First-principles data

Within r2SCAN meta-GGA, interstitial Rh in GaAs (charge -1, atom: Ga with 4 As at 2.45 to 2.56 Å and 1 Rh at 2.47 Å, 2.5 Å from the defect) is found to have a Ga Bader charge q (ground state) of 0.66 e and a change in Ga Bader charge relative to the perfect crystal of -0.01 e.
Mg on Ga's site next to a vacancy of P in zinc-blende GaP in F-43m (charge 0) was studied in r2SCAN meta-GGA (remark: the vacancy's electrons may be shared out unevenly), where its average Bader charge of 2 Ga atoms 2.6 Å from the defect center equals 0.41 e, its average Bader charge of 3 P atoms 3.1 Å from the defect center equals -1.03 e, its Bader effective charge of an individual Ga atom at a distance of 3.1 Å from the defect center equals 0.68 e, its average Bader charge of 4 P atoms 3.9 Å from the defect center equals -0.79 e, its average Bader charge of 2 P atoms 4.0 Å from the defect center equals -0.79 e and its average Bader charge of 2 Ga atoms 4.1 Å from the defect center equals 0.79 e.
Within r2SCAN meta-GGA, Ga-site Li next to Ga-site Sc in GaN (q = -2) is found to have a Bader effective charge of an individual Ga atom at a distance of 3.9 Å from the defect center of 1.60 e, an average Bader charge of 2 Ga atoms 4.1 Å from the defect center of 1.61 e and an average Bader charge of 2 Ga atoms 4.5 Å from the defect center of 1.60 e.
A surface Ga atom (bonded to 3 O, and to F of the adsorbate; 0.1 Å below the adsorbate-free surface's top heavy atom) beside reacted SiF4 (split into F3Si (on Ga and O) and F (on Ga)) on clean β-Ga₂O₃(010) slab (surface coverage 0.73 nm⁻²) was studied in r2SCAN on r2SCAN+rVV10 geometries (remark: the surface is metastable, as it has a lower form; other products may be lower), where its ground-state q_Bader(Ga) equals 1.91 e and its atoms-in-molecules (AIM) charge on Ga with the core vacancy present and its charge counted equals 2.31 e.